compound; space group; system; method; remark; result
low-density a-InGaZnO4 (ρ = 5.24 g/cm³); -; "O atom (neighbours Ga at 1.84 Å (which has 4 O), Ga at 1.88 Å (3 O), In at 2.07 Å (5 O); 2.97 Å from the defect) at an O vacancy (charge 0; the missing O was bonded to 1 In, 1 Ga and 1 Zn; nearest metals Ga at 1.5 Å, Zn at 1.7 Å, In at 2.3 Å, Zn at 3.0 Å and Zn at 3.2 Å)"; r2SCAN with a full core hole; "such values missed their lab check; a learned potential made the glass; the structure isn't a minimum in HSE06"; "ΔE_onset (O K-edge XAS, relative to the same atom without the defect) -0.56 eV; O K-edge XAS spectral centroid relative to that of the same atom in the absence of the defect -0.01 eV"
Si (elemental silicon); Fd-3m; substitutional N on the Si site at a perfect 60° dislocation, Burgers vector 1/2⟨110⟩, line along ⟨110⟩, glide plane (111), core structure: glide set, with a 5/7 ring and its core atoms paired along the line, one defect per 15.4 Å of line; HSE06 on r2SCAN geometries; not checked against measurements; "ground-state charge of the core-segregated defect with EF at the middle of the band gap 0.00 e; most stable charge state in the bulk with the Fermi level at mid-gap 0.00 e; ε(+1/0) − E_VBM,bulk at the core 0.29 eV; (+1/0) transition level above the bulk valence band maximum for the defect in bulk material 0.45 eV; (0/-1) transition level above the bulk valence band maximum for the defect in bulk material 0.94 eV"
reaction Mo(HN(CH3)2)(N(CH3)2)3N* → Mo(N(CH3)2)3N* + HN(CH3)2* on Mo/N-terminated β-Mo2N(001); -; -; RPBE//rev-vdW-DF2; only an estimate, as no saddle converged; forward activation barrier from the adsorbed reactant 0.54 eV
Mo3Al; Pm-3n; Be replacing Al, rich limits set by the pure elements or spontaneous vacancies, ignoring other compounds; DFT (r2SCAN); not checked against measurements; "solution energy of Be under Mo-rich conditions, relative to bulk Be -0.11 eV; solution energy of Be under Al-rich conditions, relative to bulk Be 0.92 eV"
gaseous SnCl; -; name: tin monochloride; binary-encounter-Bethe (BEB) theory on G0W0 levels//ωB97X-D3(BJ); not checked against measurements; "Maxwellian-averaged ionization rate coefficient at an electron temperature of 2 eV 8.9e-16 m³/s; Maxwellian-averaged ionization rate coefficient at an electron temperature of 3 eV 4.6e-15 m³/s; Maxwellian-averaged ionization rate coefficient at an electron temperature of 5 eV 2.1e-14 m³/s; Maxwellian-averaged ionization rate coefficient at an electron temperature of 10 eV 8.2e-14 m³/s"
gaseous CrO(OH)(OtBu); -; name: (tert-butoxo)(hydroxo)oxochromium; ωB97M-V//ωB97X-D3(BJ); not checked against measurements; adiabatic ionisation energy 8.67 eV
single extra Mg atom in B- and P-containing silicate glass (BPSG) with 3 B and 2 P per 14 Si; -; mean over cells' lowest sites; PBEsol on r2SCAN geometries; "not checked against measurements; the glass is a bond-switching model"; E(2+/0) - E_VBM 2.33 eV
F occupying the oxygen site in amorphous 3:1:2 In-Ga-Zn oxide; -; at an O site originally bonded to Ga at 1.90 Å, In at 2.04 Å, In at 2.20 Å; HSE06 (relaxed in HSE06); "a learned potential made the glass; not checked against measurements; one site in one model"; Fermi level, counted upwards from the conduction band minimum, at which the ion takes two electrons and parts into a neutral O vacancy and a distant ion (charge +1) 0.64 eV
alpha-aluminium oxide; R-3c; Ru interstitial, charge +3, spin 1/2, about C1 symmetry, nucleus: Al with 6 O at 1.85 to 1.92 Å and 1 Ru at 2.26 Å, part of the defect, 2.26 Å from the atom with the most spin; r2SCAN on HSE06 geometries; -; "²⁷Al CQ -4.89 MHz; net unpaired spin inside the atomic Voronoi polyhedron -0.003 electrons"
amorphous InGaZnO_x (In/Ga/Zn molar ratio 1/3/6); -; O atom (neighbours Ga at 1.84 Å (which has 4 O), Zn at 1.95 Å (4 O), Zn at 1.97 Å (5 O), Zn at 2.35 Å (5 O)), defect-free, quenched sample 5, 1 eV broadening, energy scale calibrated to ZnO's measured peak; LAK with a full core hole on r2SCAN geometries; "such values missed their lab check; a learned potential made the glass"; "O K-edge absorption onset at a cross section of 0.25 Mb 532.48 eV; center of gravity of the O K-edge absorption from 528 to 548 eV 538.38 eV; E_peak (O K-edge XAS, peak 1 of 3) 534.8 eV; energy of the 2nd of 3 maxima in the oxygen K-edge X-ray absorption spectrum 542.7 eV; O K-edge XANES peak position (peak 3 of 3) 546.2 eV"
MoC (molybdenum monocarbide); P-6m2; rhodium impurity atoms dissolved, rich limits set by the pure elements or spontaneous vacancies, ignoring other compounds; PBEsol on r2SCAN geometries; the same calculation in r2SCAN missed its lab check; "activation energy for Mo-vacancy-mediated diffusion at equilibrium under Mo-rich conditions, referenced to the most stable site 9.33 eV; equilibrium Ea for Mo-vacancy-assisted diffusion from the ground-state site, C-rich 8.88 eV"
a-InGaO (In:Ga = 1:2); -; "Ga atom (bonded to 4 O; 3.15 Å from the defect) at an O vacancy holding two H (charge +2; as one H on metal and a hydroxyl; the missing O was bonded to 3 Ga; nearest metals Ga at 1.8 Å, Ga at 2.3 Å, Ga at 2.7 Å, Ga at 3.0 Å and Ga at 3.0 Å)"; DFT (r2SCAN); "not checked against measurements; a learned potential made the glass; without the cell's charged background, about 0.2 eV higher per unit of positive charge; with the core hole its sign may differ"; "Ga 1s XPS binding energy shift (initial-state approximation) referenced to the mean of all Ga sites in the defect-free film -0.30 eV; Ga 1s binding energy shift in the initial-state approximation, relative to the same atom without the defect -0.10 eV"